First-principles data

Formula, Symmetry, System, Functional, Remark, Average electron effective mass [mₑ]
Li8HfO6, R-3, -, DFT-PBE, doubtful, 1.52
trigonal ordered Ge₀.₂₅Si₀.₇₅, No. 156, at 1 GPa, TPSS, -, 0.28
rhombohedral Tl₃AsS₃, No. 160, biaxially strained by +1% in the (11-20) plane, DFT (LDA), -, 0.32
trigonal Cd₅MnS₅Se, No. 156, at 0.5 GPa, DFT-PBE, doubtful: the gap is so narrow that the bands may be inverted, 0.09
monoclinic CdSn₂GeO₄, No. 8, in the MgSn₂GeO₄ lattice, rev-vdW-DF2, -, 0.97
orthorhombic BaPbZr₂O₆, No. 38, biaxially strained by +3% in the (001) plane, DFT-PBEsol, -, 0.77
tetragonal AlBN₂, No. 115, "(100) biaxial strain, ε∥ = +2%, ε⊥ = 0", PBEsol+D3, -, 0.42
ordered Hf₀.₅Zr₀.₅SnS₄, -, two-dimensional (2D) nanosheet, DFT (LDA), -, 0.70
Li2TaNbO6, R-3, -, DFT-PBEsol, -, 0.61
trigonal PbBeS₂, No. 156, -, rev-vdW-DF2, -, 0.61
trigonal ordered AgCl₀.₅I₀.₅, No. 156, -, LDA (VWN), -, 0.18
monoclinic Ag₃In₂CoO₆, No. 12, -, DFT-r2SCAN, -, 0.41
monoclinic InAl₅N₆, No. 8, -, DFT-PBE, -, 0.27
orthorhombic SrSnS₂, No. 25, -, PW91, -, 0.21
WTe2, -, "sheet, +0.75% biaxial strain in its plane", PBE+SOC, -, 0.36
rhombohedral LaScAl₂O₆, No. 155, -, DFT-PBE, -, 2.13